We ran LC-ωPBE-D3(BJ)/SMD//B3LYP-D4 on the aqueous cleavage of the Ge-O bond of GeF3-OGe(OH)3 (a cluster model of GeO2) by HF with H3O⁺ (3 further explicit waters, etchant at 1 mol/L, its parts already together, associative path) (remark: this method missed its lab check; in ωB97M-V/SMD it lies below a neighboring minimum, so is no barrier from that side) and found that its ΔG‡(TS1) vs. separated reactants (Ge–O formation, 25 °C) is 29.5 kJ/mol and its Gibbs free energy change at 25 °C from the isolated reactants to the third transition state (transfer of hydrogen) is -39.0 kJ/mol.
When SiF3–CH3 + H3O⁺(aq) (Si–C acid hydrolysis, low-k OSG cluster model) (1 further explicit water, etchant at 1 mol/L, associative path) is calculated with PBE0-D3(BJ)/SMD//B3LYP-D4 (remark: this method missed its lab check; no saddle was found, so a constrained structure stands in for it; in ωB97M-V/SMD it lies below a neighboring minimum, so is no barrier from that side; with so few waters the separated reactants lie too high, so the etchant seems too reactive), the ΔG‡(TS1) vs. separated reactants (Si–O formation, 25 °C) is 80.9 kJ/mol.
When the reaction Si(OH)3-SiH3 + H2O (Si-Si cleavage, aqueous, Si cluster model) (pure water, 6 explicit water molecules added, via the associative pathway) is calculated with r2SCAN-D4/SMD//B3LYP-D4 (remark: this method missed its lab check; in ωB97M-V/SMD it lies below a neighboring minimum, so is no barrier from that side), the free energy of TS1 (Si–O formation with H transfer) relative to the isolated reactants at 25 °C is 60.9 kJ/mol.
We ran r2SCAN-D4/SMD//B3LYP-D4 on silicon–carbon bond cleavage by H3PO4 under aqueous conditions for SiC or SiCO modeled as the cluster Si(OH)3-CH2SiH3 (3 additional explicit water molecules, 1 M etchant, dissociative pathway) (remark: this method missed its lab check; in ωB97M-V/SMD it lies below a neighboring minimum, so is no barrier from that side) and found that its ΔG(TS1) vs. separated reactants (H transfer, 25 °C) is 125.3 kJ/mol, its Gibbs free energy of TS2 (Si–C bond cleavage with H transfer) relative to the separated reactants at 25 °C is 114.8 kJ/mol and its Gibbs free energy change at 25 °C from the isolated reactants to the third transition state (transfer of hydrogen) is 98.2 kJ/mol.
When the aqueous-phase peracetic acid oxidation of the Si-Ge bond in a SiH2F-GeH3 cluster representing SiGe (3 additional explicit water molecules, 1 M etchant, stepwise oxidation) is calculated with r2SCAN-D4/SMD//B3LYP-D4 (remark: this method missed its lab check; in ωB97M-V/SMD it lies below a neighboring minimum, so is no barrier from that side), the free energy of TS1 (Si–O formation with H transfer) relative to the isolated reactants at 25 °C is 24.9 kJ/mol.
We ran ωB97M-V/SMD//B3LYP-D4 on the Ge(OH)2F-SiH3 + HO2⁻ reaction in aqueous solution (Ge–Si bond oxidation, SiGe cluster model) (3 additional explicit water molecules, 1 M etchant, stepwise oxidation) (remark: this method missed its lab check; no saddle was found, so a constrained structure stands in for it) and found that its ΔG‡(TS1) vs. separated reactants (Ge–O formation, 25 °C) is 18.8 kJ/mol.
When the aqueous cleavage of the Si-O bond of SiF-O at a corner of the cage Si4O6, whose other corners bear H (a cluster model of SiO2) by F⁻ (3 additional explicit H₂O, etchant at 1 mol L⁻¹, associative reaction path) is calculated with ωB97M-V/C-PCM//B3LYP-D4 (remark: this method missed its lab check; in ωB97M-V/SMD it lies below a neighboring minimum, so is no barrier from that side), the ΔG‡(TS1) vs. separated reactants (Si–F formation, 25 °C) is 40.1 kJ/mol.
When the aqueous oxidation of the Si-Ge bond of Si(GeH3)(OH)2-GeH3 (a cluster model of SiGe) by ClO⁻ (3 further explicit waters, etchant at 1 mol/L, multistep oxidation) is calculated with r2SCAN-D4/SMD//B3LYP-D4 (remark: this method missed its lab check; the vibrations don't confirm a saddle), the ΔG‡(TS1) vs. separated reactants (Si–O formation, 25 °C) is 37.3 kJ/mol.
When oxidative attack of aqueous HO2⁻ on the Si–H bond of SiH2F-H (3 additional explicit water molecules, 1 M etchant, stepwise oxidation) is calculated with ωB97M-V/SMD//B3LYP-D4 (remark: this method missed its lab check; in ωB97M-V/SMD it lies below a neighboring minimum, so is no barrier from that side), the ΔG‡(TS1) vs. separated reactants (Si–O formation, 25 °C) is 19.9 kJ/mol.
When the neutral aqueous hydrolysis of Si(SiH3)2F-H (a molecular model of silicon) at the Si–H bond (pure water, 3 explicit water molecules added, via the associative pathway) is calculated with LC-ωPBE-D3(BJ)/SMD//B3LYP-D4 (remark: this method missed its lab check; in ωB97M-V/SMD it lies below a neighboring minimum, so is no barrier from that side), the ΔG(separated reactants → TS1) for Si-O formation with 2 H transfers at 25 °C is 59.4 kJ/mol.
When the aqueous cleavage of the Si-H bond of Si(OSiH3)(SiH3)2-H (a cluster model of silicon's native oxide) by F⁻ (3 further explicit waters, etchant at 1 mol/L, associative path) is calculated with ωB97M-V/C-PCM//B3LYP-D4 (remark: this method missed its lab check; no saddle was found, so a constrained structure stands in for it), the ΔG‡(TS1) vs. separated reactants (Si–F formation, 25 °C) is 48.1 kJ/mol.
We ran r2SCAN-D4/SMD//B3LYP-D4 on the aqueous cleavage of the Si-N bond of SiH-NH at a corner of the cage Si4(NH)6, whose other corners bear H (a cluster model of silicon nitride) by acid hydrolysis with H3O⁺ (3 further explicit waters, etchant at 1 mol/L, associative path) (remark: this method missed its lab check; no saddle was found, so a constrained structure stands in for it) and found that its ΔG‡(TS1) vs. separated reactants (Si–O formation, 25 °C) is 0.3 kJ/mol.
When the breaking of the B–O bond in the [B(OH)F2-OSiH3]⁻ cluster model of borosilicate glass by aqueous HF2⁻ (3 additional explicit water molecules, 1 M etchant, dissociative pathway) is calculated with LC-ωPBE-D3(BJ)/SMD//B3LYP-D4 (remark: this method missed its lab check; in ωB97M-V/SMD it lies below a neighboring minimum, so is no barrier from that side; continuum solvation is poor at so high a charge), the Gibbs energy of the first transition state relative to the separated reactants (B-O breaks and H transfer, 25 °C) is 95.4 kJ/mol.
We ran LC-ωPBE-D3(BJ)/SMD//B3LYP-D4 on the breaking of the Ga-O bond in a cluster model of Ga2O3, Ga(OH)2(H2O)-OGa(OH)2(H2O), on reaction with HF2⁻ in the aqueous phase (3 extra explicit H2O, [etchant] = 1 M, incoming ligand coordinates to the metal first) (remark: this method missed its lab check; in ωB97M-V/SMD it lies below a neighboring minimum, so is no barrier from that side; includes the metal's uptake of water; the metal may hold too few waters; forms with a further bridge, which can be much lower, were left out) and found that its free energy of TS1 (Ga–F formation with H transfer) relative to the isolated reactants at 25 °C is 17.3 kJ/mol, its free energy of the Ga–F bond-forming/H-transfer transition state TS2 at 25 °C relative to the reactants at infinite separation is -1.7 kJ/mol and its G(TS3, Ga-O breaking) − ΣG(isolated reactants) at 25 °C is -7.3 kJ/mol.
We ran DLPNO-CCSD(T)/CBS//B3LYP-D4 plus ωB97M-V/SMD solvation on the aqueous cleavage of the Si-F bond of SiH(SiH3)2-F (a cluster model of silicon after a halogen's etch) by acid hydrolysis with H3O⁺ (3 further explicit waters, etchant at 1 mol/L, associative path) (remark: this method missed its lab check; no saddle was found, so a constrained structure stands in for it; probably too high, as the hydronium must stay beside the bond) and found that its ΔG‡(TS1) vs. separated reactants (Si–O formation, 25 °C) is 76.4 kJ/mol.
We ran ωB97M-V/SMD//B3LYP-D4 on Si-Si bond oxidation by H2O2 in water (silicon cluster model Si(OH)F2-SiH3) (3 additional explicit water molecules, 1 M etchant, stepwise oxidation) (remark: this method missed its lab check; in ωB97M-V/SMD it lies below a neighboring minimum, so is no barrier from that side) and found that its free energy of TS1 (Si–O formation with H transfer) relative to the isolated reactants at 25 °C is 44.9 kJ/mol.